Calculated properties

Within rev-vdW-DF2, an adlayer of atomic Rh on Rh(211) (slab cell with a surface area of 1.07 nm²) is found to have a work function (0.9 per nm²) of 5.05 eV, a mean Bader charge per adsorbate (0.9 per nm²) of -0.01 e, a work function (5.6 per nm²) of 5.15 eV, a mean Bader charge per adsorbate (5.6 per nm²) of -0.06 e, a work function (11.2 per nm²) of 5.16 eV and a mean Bader charge per adsorbate (11.2 per nm²) of -0.03 e.
Within DD-RSH-CAM, interstitial C in argutite (germanium(IV) oxide) is found to have a distance from the C atom to its nearest neighbour, O (charge +4) of 1.27 Å, a distance from the C atom to its nearest neighbour, O (charge +2) of 1.41 Å and a distance from the C atom to its nearest neighbour, O (charge 0) of 1.20 Å.
Within LAK with a full core hole on r2SCAN geometries, an O atom (neighbours Ga at 1.86 Å (which has 4 O), In at 2.09 Å (6 O), In at 2.15 Å (6 O); 3.41 Å from the defect) at an O vacancy (charge +2; the missing O was bonded to 3 In and 1 Ga; nearest metals In at 2.4 Å, In at 2.4 Å, In at 2.7 Å, Ga at 3.0 Å and Ga at 3.5 Å) in amorphous In-Ga mixed oxide with a molar In-to-Ga ratio of 3:1 (remark: such values missed their lab check; a learned potential made the glass; includes a lasting rearrangement of the glass) is found to have a shift of the onset of the O K-edge absorption (relative to the same atom without the defect) of -0.37 eV and a shift of the centroid of the O K-edge absorption (relative to the same atom without the defect) of 0.23 eV.
Within optB88-vdW//rev-vdW-DF2, SiF3CH3* → SiF2CH3* + F* on the Si-terminated TaSi2(10-12) surface (remark: the same calculation in rev-vdW-DF2 missed its lab check) is found to have an activation barrier from the adsorbed reactant of 0.87 eV and an energy of the transition state relative to the gas-phase reactant of 0.46 eV.
A Mg substitutional on Si in 4H-carborundum (4H polytype, charge -1, spin 1/2, on the quasi-cubic site of Si, about Cs symmetry, nucleus: C with 4 Si at 1.87 to 1.90 Å, 5.92 Å from the atom with the most spin, mean of 2 alike) was studied in r2SCAN on HSE06 geometries (remark: in a test radical the isotropic part was over 25% off the all-electron value), where its isotropic ¹³C hyperfine coupling a equals 4.47 MHz and its axial ¹³C hyperfine coupling b (A∥ = a + 2b) equals 3.03 MHz.
An As substitutional on Hf in ordered Hf0.5Zr0.5O2 (P-1, No. 2) (ordered alloy, under the most favorable growth conditions for the defect, Δμ_As = -0.76 eV and Δμ_Hf = -8.21 eV relative to the elemental phases) was studied in r2SCAN with HSE06 band edges (remark: not checked against measurements), where its formation energy with Fermi level at valence band top (charge +1) equals -0.89 eV, its formation energy with Fermi level at valence band top (charge 0) equals 1.76 eV, its formation energy with Fermi level at valence band top (charge -1) equals 3.66 eV and its formation energy with Fermi level in mid gap equals 0.97 eV.
Within r²SCAN, N-doped SiGe (F-43m, 6.25% of Si sites substituted, 1.5×10²¹ cm⁻³) (alloy with chemical order, periodic uncharged dopants, r2SCAN-optimized lattice of the undoped material, site-symmetry group -43m) (remark: not checked against measurements) is found to have a mean nearest-neighbor distance of N of 2.139 Å, a displacement of N from the lattice site of 0.00 Å and a mean nearest-neighbor distance of the replaced atom in the undoped host of 2.402 Å.
Within optB88-vdW//rev-vdW-DF2, *SiH2N(CH3)2 → *SiHN(CH3)2 + *H on t-WSi2(112) (tetragonal phase, Si-terminated) (remark: not checked against measurements; the surface itself rearranges) is found to have a reaction energy (each species adsorbed separately) of 0.00 eV.
An In atom (bonded to 5 O and 1 H; to 6 O without the defect; 1.88 Å from the defect) at an O vacancy holding two H (charge +2; as one H on metal and a hydroxyl; the missing O was bonded to 1 In and 3 Zn; nearest metals Zn at 1.7 Å, Zn at 2.2 Å, Zn at 2.2 Å, In at 2.5 Å and Zn at 3.0 Å) in amorphous indium gallium zinc oxide with an atomic ratio of In:Ga:Zn = 2:1:3 was studied in LAK on r2SCAN geometries (remark: such values missed their lab check, which had only other elements; a learned potential made the glass), where its quadrupole coupling C_Q of ¹¹⁵In equals -75 MHz.
Within r²SCAN, the Σ29 (423)[11-2] symmetric tilt grain boundary in rock-salt MgO is found to have a shortest Mg-Mg distance of 2.62 Å, a shortest Mg-O distance of 1.94 Å and a shortest O-O distance of 2.60 Å.
An O atom (bonded to 2 In and 1 Ga; 3.15 Å from the defect) at an O vacancy (charge 0; the missing O was bonded to 1 In and 2 Ga; nearest metals In at 1.1 Å, Ga at 1.5 Å, Ga at 3.2 Å, Ga at 3.3 Å and Ga at 3.4 Å) in amorphous indium gallium zinc oxide with an atomic ratio of In:Ga:Zn = 1:4:1 was studied in r²SCAN (remark: such values missed their lab check; a learned potential made the glass; includes a lasting rearrangement of the glass), where its quadrupole coupling C_Q of ¹⁷O equals 4.77 MHz and its field-gradient asymmetry η equals 0.48.
Within HSE06, In on a lattice site paired with Zn on a lattice site in elemental silicon (charge 0, spin 1/2, about Cs symmetry, nucleus: Si with 4 Si at 2.36 to 2.37 Å, 3.82 Å from the atom with the most spin, mean of 2 alike) (remark: the cell is far too small for this state; the isotropic part lacks core polarization) is found to have a principal ²⁹Si hyperfine value (smallest in size) of -2.12 MHz, a principal ²⁹Si hyperfine value (middle in size) of -2.29 MHz and a principal ²⁹Si hyperfine value (largest in size) of -10.4 MHz.
Within r2SCAN with semicore states, an O atom (bonded to 1 In, 2 Ga and 1 Zn at 1.91 to 2.13 Å) in a-InGaZnO4 obtained at a quenching rate of 3 K ps⁻¹ (non-defective cell, melt-quench realization 1) (remark: such values missed their lab check; a learned potential made the glass; the sign means little, as η is near 1) is found to have a quadrupole coupling C_Q of ¹⁷O of 3.26 MHz.
Within scalar-relativistic r2SCAN, the neon–zirconium neutral-atom pair in isolation (most stable electronic state found, plus sign indicates excess positive charge on the Zr side) is found to have a dipole moment (1.8 Å apart) of -1.80 D, a dipole moment (2 Å apart) of -1.87 D, a dipole moment (2.2 Å apart) of -1.48 D, a dipole moment (2.4 Å apart) of -1.17 D, a dipole moment (2.6 Å apart) of -0.90 D and a dipole moment (2.8 Å apart) of -0.67 D.
the gas-phase dissociative electron attachment e⁻ + Rh(hfac)(cod) → Rh(cod)⁻ + hfac (cod: 1,5-cyclooctadiene, hfac: hexafluoroacetylacetonato) was studied in B2GP-PLYP-D3(BJ)//ωB97X-D3(BJ) (remark: not checked against measurements; a ground state's spin is unsure), where its thermochemical threshold energy at 0 K equals 4.68 eV.
The reaction B-O + HF → B-F + H-O of one molecule with one B-O bond in BPSG dielectric containing three boron and two phosphorus atoms per 14 silicon atoms (represented by Si28B6P4O75) (one typical site, d(B–O) = 1.35 Å, ∠B–O–Si = 142°, attacked B coordination 3 O, leaving O coordination 1 B + 1 Si) was studied in transition-state theory on r2SCAN+rVV10 (remark: not checked against measurements; the glass is a bond-switching model; the highest of 2 saddles; no tunnelling or back reaction), where its log10 of the prefactor in s⁻¹ (including the zero-point term, 25 °C) equals 13.3, its log10 of the rate constant in s⁻¹ (once the molecule is beside the bond, 400 °C) equals 3.4, its log10 of the rate per bond in s⁻¹ (in equilibrium with the gas at 1 bar, 400 °C) equals 0.0, its log10 of the prefactor in s⁻¹ (including the zero-point term, 400 °C) equals 12.4, its log10 of the rate constant in s⁻¹ (once the molecule is beside the bond, 900 °C) equals 6.9 and its log10 of the rate per bond in s⁻¹ (in equilibrium with the gas at 1 bar, 900 °C) equals 2.4.
the electron-induced dipolar dissociation of gaseous AlH2(NCO) into AlH2⁺ and NCO⁻ was studied in CCSD(T)//ωB97X-D3(BJ) (remark: not checked against measurements), where its thermochemical threshold energy at 0 K equals 8.88 eV.
Within one-shot HSE06 on r2SCAN+rVV10 orbitals and geometries, a free-standing (100) film of 8 cation layers cut from tetragonal (P42/nmc) HfO2 (indexed on a 3.6 × 3.6 × 5.2 Å cell, with 5 H2O taken up on each face per 37 Å² cell) (remark: the same calculation in r2SCAN+rVV10 missed its lab check; it may have no barrier to the lower form; rough, as the bare film leaves this phase; only metastable) is found to have an energy change from the bare film (per H2O taken up, negative if favorable) of -0.832 eV.
the gas-phase reaction [SrH2]2 → 2 SrH2 was studied in a collision-limit estimate on CCSD(T)//PBE0-D3(BJ) (remark: not checked against measurements), where its log10 of an upper bound on the high-pressure rate constant in s⁻¹ (200 °C) equals -9.9, its log10 of an upper bound on the high-pressure rate constant in s⁻¹ (300 °C) equals -5.1 and its log10 of an upper bound on the high-pressure rate constant in s⁻¹ (400 °C) equals -1.8.
the Si-N bond-breaking reaction in wet etching of silicon nitride by aqueous F⁻ (cluster model Si(OH)3-NH2) (1 further explicit water, etchant at 1 mol/L, associative path) was studied in PBE0-D3(BJ)/SMD//B3LYP-D4 (remark: this method missed its lab check; with so few waters the separated reactants lie too high, so the etchant seems too reactive; ωB97M-V's Si-N barriers are far below those from measured etch rates), where its Gibbs energy barrier at 25 °C (largest rise from the reactants or any minimum reached first) equals 27.7 kJ/mol and its log10 of the Eyring rate per bond in s⁻¹ (25 °C, 1 mol/L of etchant) equals 7.9.
Within r²SCAN, Ga on Al's site next to interstitial H in wurtzite AlN (P63mc) (charge +1) is found to have a Bader charge of N (one atom 1.0 Å from the defect's centre) of -1.78 e, a Bader charge of N (mean over 2 atoms 2.4 Å from the defect's centre) of -2.20 e, a Bader charge of Al (mean over 2 atoms 2.5 Å from the defect's centre) of 2.42 e, a Bader charge of N (one atom 2.7 Å from the defect's centre) of -2.40 e, a Bader charge of N (one atom 2.8 Å from the defect's centre) of -2.21 e and a Bader charge of Al (one atom 2.8 Å from the defect's centre) of 2.40 e.
Within PBEsol, v_{W}-mediated Ti_{W} diffusion in wolfram (path: the lowest for long-range travel) (remark: a rival form or path lies close; this method missed its lab check) is found to have a migration volume (positive if pressure raises the barrier) of 1.0 Å³, a slope of the migration barrier with tensile biaxial strain in the (110) plane (minimum over orientations) of -84 meV/%, a slope of the migration barrier with tensile biaxial strain in the (110) plane (maximum over orientations) of 36 meV/%, a slope of the migration barrier with tensile strain under uniaxial stress along [100] (minimum over orientations) of -12 meV/% and a slope of the migration barrier with tensile strain under uniaxial stress along [100] (maximum over orientations) of -3 meV/%.
Within ωB97M-V/C-PCM//B3LYP-D4, the breaking of the P–O linkage by HF in water for phosphosilicate glass modeled as the PO(OH)2-OSi(OH)3 cluster (3 additional explicit water molecules, 1 M etchant, associative mechanism) (remark: this method missed its lab check) is found to have a Gibbs energy barrier at 25 °C (largest rise from the reactants or any minimum reached first) of 107.0 kJ/mol and a log10 of the Eyring rate per bond in s⁻¹ (25 °C, 1 mol/L of etchant) of -6.0.
MoO2Cl2 adsorbed on a full inhibitor layer of methanethiol (bound by MeSH + OH* → CH3S* + H2O; 4.5 per nm²), less one molecule per cell, on amorphous Al2O3 with 7.2 OH per nm² (1.11 nm² cell) was studied in r2SCAN+rVV10 (remark: not checked against measurements; includes a rearrangement of the surface; one patch of a glass that a learned potential made; the slab has a lower form), where its molecular adsorption energy (negative if bound) equals -1.36 eV.
the gas-phase dissociative electron attachment e⁻ + AsH3 → AsH2 + H⁻ was studied in r2SCAN-D4//ωB97X-D3(BJ) (remark: not checked against measurements), where its thermochemical threshold energy at 0 K equals 2.38 eV.
Within transition-state theory on r2SCAN+rVV10, tricarbonyl(1,3-cyclohexadiene)ruthenium adsorbed on a full inhibitor layer of acetylacetone (enol) (bound by Hacac → C5H7O2* + ½ H2; 2.5 per nm²), less one molecule per cell, on clean Ru(0001) surface (supercell area 1.57 nm², p_gas = 10 Pa) (remark: not checked against measurements; with estimated vibrations) is found to have a log10 of the equilibrium fractional coverage by the intact molecule, ignoring reactions (250 °C) of 0.0.
gaseous SeI2 (name: selenium diiodide) was studied in binary-encounter-Bethe (BEB) theory on Hartree-Fock orbitals with an ωB97M-V threshold (remark: not checked against measurements), where its total electron-impact ionization cross section at 70 eV equals 14.2 Å², its total electron-impact ionization cross section at 100 eV equals 12.9 Å², its total electron-impact ionization cross section at 200 eV equals 9.33 Å², its total electron-impact ionization cross section at 500 eV equals 5.09 Å² and its total electron-impact ionization cross section at 1000 eV equals 2.99 Å².
Within ωB97M-V//ωB97X-D3(BJ), the gas-phase dissociative electron attachment e⁻ + PH2Ph → PH2 + Ph⁻ (remark: not checked against measurements) is found to have a thermochemical threshold energy at 0 K of 2.42 eV.
Within r²SCAN, a Zn atom (bonded to 4 O; 3.50 Å from the defect) at an O vacancy holding one H (charge +1; as H on metal; the missing O was bonded to 3 Ga; nearest metals Ga at 1.7 Å, Ga at 2.0 Å, Ga at 2.7 Å, Zn at 3.2 Å and Zn at 3.2 Å) in amorphous Ga-Zn mixed oxide with a molar Ga-to-Zn ratio of 1:1 (remark: such values missed their lab check; a learned potential made the glass) is found to have a quadrupole coupling C_Q of ⁶⁷Zn of 16.1 MHz and a field-gradient asymmetry η of 0.70.
Within LC-ωPBE-D3(BJ)/SMD//B3LYP-D4, Zn–O cleavage by H3PO4(aq) in Zn(OH)(H2O)2–OIn(OH)2(H2O) (In, Ga, Zn or Sn oxide model cluster, e.g. for IGZO or ITO) (3 added explicit waters, c(etchant) = 1 mol/L, via initial addition of the new group to the metal) (remark: this method missed its lab check; the change with temperature is unreliable; the metal has fewer neighbors than in many solids, so may react far more easily than its film; the metal may hold too few waters; ωB97M-V's barriers on metals are below measured ones; forms with a further bridge, which can be much lower, were left out) is found to have a log10 of the Eyring rate per bond in s⁻¹ (80 °C, 1 mol/L of etchant) of 8.7 and a log10 of the Eyring rate per bond in s⁻¹ (160 °C, 1 mol/L of etchant) of 9.4.
atomic Pt adsorbed on Si-terminated PtSi(011) (axes b < a < c) (slab cell with a surface area of 1.58 nm²) was studied in r2SCAN+rVV10//rev-vdW-DF2 (remark: not checked against measurements), where its mean formation energy per adsorbate (0.6 per nm², against Pt(s)) equals 0.51 eV.
Within ωB97M-V//ωB97X-D3(BJ), the gas-phase dissociation GeH3(OMe)⁻ → GeH3 + OCH3⁻ (remark: not checked against measurements; the ion is at best metastable) is found to have a dissociation energy at 0 K of 1.50 eV.